Computed values

| Compound | Theory | Energy from the start [eV] |
|---|---|---|
| GaN: GaN with 2 N and 2 H added, in charge state +2, structure 2cc957 | r²SCAN | -0.74 |
| Si: silicon with 1 B and 1 C added, in charge state +1, structure 85f0d2 | PBEsol | 0.12 |
| SiO2: α-quartz with 2 N and 1 O added, structure 11da13 | r²SCAN | -10.02 |
| Ru: the Ru(0001) surface with 1 F and 2 H added, structure 67cc13 | PBEsol | -3.62 |
| In2O3: In2O3 with 2 Ga, 1 O and 1 Si added, and 3 In removed, in charge state −1, structure 3cbe60 | PBEsol | -0.27 |
| AlN: AlN with 1 C and 2 O added, and 2 N removed, in charge state −2, structure 2c7d47 | r²SCAN | -0.62 |
| MgO: MgO with 1 B, 1 C and 1 H added, and 1 O removed, in charge state +2, structure 8baa88 | PBEsol | 0.04 |
| SiC: 4H-SiC with 3 C, 1 P and 1 H added, and 1 Si removed, in charge state +1, structure b07de2 | PBEsol | 0.47 |
| Ge: germanium with 2 C and 1 P added, and 4 Ge removed, in charge state +1, structure 8ca79b | PBEsol | -0.05 |
| WSe2: monolayer WSe2 with 2 Nb added, and 1 Se and 2 W removed, structure 4c5a3a | PBEsol | -3.51 |
| BN: monolayer hexagonal BN with 3 C and 1 O added, and 3 B removed, structure c0d05a | PBEsol | -3.31 |
| MoS2: monolayer MoS2 with 1 C and 1 H added, and 3 S removed, structure 6b48bc | r²SCAN | 0.47 |
| HfO2: polar orthorhombic HfO2 with 1 C, 1 Ti and 1 H added, and 1 Hf removed, in charge state +1, structure 13159e | r²SCAN | -2.21 |
| TiN: the TiN(001) surface with 2 O and 1 H added, and 1 N removed, structure 94483c | PBEsol | -0.55 |
| ZrO2: monoclinic ZrO2 with 2 Al and 1 O added, and 2 Zr removed, in charge state −1, structure eb7a87 | PBEsol | -0.98 |